First-principles data

compound, space group, method, total magnetic moment per atom [Bohr magnetons per atom], expt.
NaSr2PuO6, No. 14, DFT-r2SCAN, 0.10, -
Mo3Cr3C, Fd-3m, DFT-r2SCAN, 0.13, -
CrBr2, No. 12, r2SCAN+U+rVV10, 0.00, -
Heusler Fe2TiSn, No. 225, DFT-r2SCAN, 0.00, -
Yb2NpO6, No. 136, DFT-r2SCAN, 0.00, -
LuCoO2, No. 166, r2SCAN+U, 0.00, -
BiFeIO6, P-31c, DFT-r2SCAN, 0.00, -
Ca2BiIrO6, No. 148, DFT-r2SCAN, 0.00, -
ZrCoIn, No. 189, DFT-r2SCAN, 0.12, -
CaCu3(P2O7)2, No. 14, DFT-r2SCAN, 0.00, -
CoRh2, No. 129, DFT-r2SCAN, 0.85, -
RbK4Pu3O12, No. 229, DFT-r2SCAN, 0.15, -
RbTlNpBr6, P-31c, r2SCAN+rVV10, 0.33, -
CaMgMnO4F, No. 15, r2SCAN+U, 0.00, -
Li3CePa2Te6, No. 12, r2SCAN+rVV10, 0.41, -
AcFeO3, No. 74, r2SCAN+U, 0.00, -
KTl2UI6, No. 146, r2SCAN+U, 0.30, -
Ti6GaN, R-3, DFT-r2SCAN, 0.00, -
Ba4SbS2, Cmcm, r2SCAN+rVV10, 0.14, -
CsAgYCl6, No. 5, r2SCAN+rVV10, 0.00, -
AgSe6Br2, No. 2, r2SCAN+rVV10, 0.00, -
Cs2Pu2Cl7, Cmmm, r2SCAN+rVV10, 1.00, -
alpha-Ce2S3, -, DFT-r2SCAN, 0.40, -
K3ZnMn2F9, No. 164, r2SCAN+U, 0.00, -
CuCd2(PO4)2, No. 2, r2SCAN+U, 0.00, -
FeNi5Ir6, Immm, DFT-r2SCAN, 0.15, -
EuCoAs2, No. 63, DFT-r2SCAN, 0.00, -
CrCo4Ga3, No. 123, DFT-r2SCAN, 0.00, "CoCr0.25Ga0.75 (alloy): saturation moment per atom = 0.35 μB (0 K, quenched, bulk magnetic measurements)"
Ti5Rh4Cu, No. 123, DFT-r2SCAN, 0.00, -
BaCu2(TeO3)2Cl2, P21, r2SCAN+U, 0.00, -
CrFeB, No. 69, DFT-r2SCAN, 0.00, -
YbAG (Yb3Al5O12), -, DFT-r2SCAN, 0.00, -